Y2PdCd (space group P4/mmm); GGA-PBEsol; lowest ω_opt(Γ) (< 0 if imaginary) 83.57 cm⁻¹
K3RbAg2Bi2 (space group Pm); LC-ωPBE; Debye characteristic temperature from elastic data 139.9 K
CdSnCl6 (space group R-3); GGA-PBEsol; lowest ω_opt(Γ) (< 0 if imaginary) 61.50 cm⁻¹
KCaI2Br (space group P1); GGA-PBEsol; low-frequency dielectric constant 6.3
MgNiP (space group P4/nmm); PET-OMat-S (machine-learned potential); lowest ω_opt(Γ) (< 0 if imaginary) 130.8 cm⁻¹
Y4Zr2C5N (space group Cm); GGA-PBEsol; B0 166 GPa
wurtsalt ZnZrN2 (space group P3m1), at 10 GPa; CAM-B3LYP; computed energy band gap 6.20 eV
Co3PdC (space group Pm-3m); HISS; magnetic moment 1.34 μB per atom
CoNiCuAl3 (space group P3m1), +0.8% equibiaxial strain in (11-20); r²SCAN; EPC constant λ 0.199; electron mean free path at 300 K 19.66 nm
Ag2Al2TeSe3 (space group Pm); GGA-PBEsol; density of states within about 0.4 eV of the Fermi energy 0.048 states/eV per atom; Hill shear modulus 15.67 GPa; E_Hill 42.47 GPa; frequency of the highest optical mode at Γ in the computed cell 410.9 cm⁻¹; energy of mixing ΔE_mix (reference states: AgAlTe2 and AgAlSe2, both in space group Pmn21) 11.42 meV/atom; ν_VRH 0.355
CsZnCuSe2 (space group Cmme); HSE; crystal density 4.897 g/cc; average distance from each atom to its closest neighbor 2.611 Å; length of lattice vector a 6.323 Å; unit cell dimension b 14.31 Å; c-axis length 6.290 Å; Zn-site bond length averaged over the 4 nearest neighbours 2.510 Å
Ga3AlPSb3 (space group Pmm2); HSE; B0 61 GPa